a-Si₀.₆₉Al₀.₂₄Ca₀.₀₇O₁.₂₇₂N₀.₃₅₉ by r2SCAN with HSE06's shift (remark: a learned potential made the glass) -> theoretical optical gap E_opt from Tauc extrapolation 5.77 eV, n at 633 nm 1.641
a-(Al₂O₃)₀.₅₆(SiO₂)₀.₄(B₂O₃)₀.₀₄ by r2SCAN with HSE06's shift (remark: a learned potential made the glass) -> theoretical optical gap E_opt from Tauc extrapolation 6.00 eV, n at 633 nm 1.637
a-(SiO₂)₀.₉₁₉(Al₂O₃)₀.₀₈₁ by r2SCAN with HSE06's shift (remark: a learned potential made the glass) -> theoretical optical gap E_opt from Tauc extrapolation 7.25 eV, n at 633 nm 1.486
amorphous Fe₅₉Ga₆B₃₅ alloy (at.%) by r²SCAN (remark: a learned potential made the glass) -> dens. 7.018 g/cm3, average coordination number 11.6, bond length (mean) 2.378 Å, formation energy relative to the pure elements -0.0206 eV atom⁻¹
a-(Ta₂O₅)₀.₂₃₆(TiO₂)₀.₃₅₁(ZrO₂)₀.₂₉₇(La₂O₃)₀.₁₁₅ by r2SCAN+rVV10 (remark: a learned potential made the glass) -> dens. 6.296 g/cm3, E 110 GPa, average cation CN 6.23, bond length (mean) 2.116 Å, formation energy relative to the pure elements -3.38 eV atom⁻¹
a-(Al₂O₃)₀.₃₉₇(HfO₂)₀.₅₂₉(La₂O₃)₀.₀₇₄ by r2SCAN with HSE06's shift (remark: a learned potential made the glass) -> theoretical optical gap E_opt from Tauc extrapolation 5.80 eV, n at 633 nm 1.893
a-Ge₁₅Sb₅₀Se₃₅ (at.%) by r2SCAN+rVV10 (remark: a learned potential made the glass) -> dens. 5.514 g/cm3, E 27.1 GPa, average coordination number 2.90, bond length (mean) 2.695 Å, formation energy relative to the pure elements -0.0331 eV atom⁻¹
a-Sb₄₀P₉Se₅₁ (at.%) by r2SCAN with HSE06's shift (remark: a learned potential made the glass; this method failed a lab check: Tauc gap, between like materials) -> theoretical optical gap E_opt from Tauc extrapolation 1.15 eV